First-principles data

monoclinic Ag2Cu6IrPt [Pm, no. 6] was studied in r²SCAN+rVV10, where its computed band gap equals 0.00 eV.

Within r²SCAN+rVV10, PtAu2Zn [I-4m2] is found to have a computed band gap of 0.00 eV.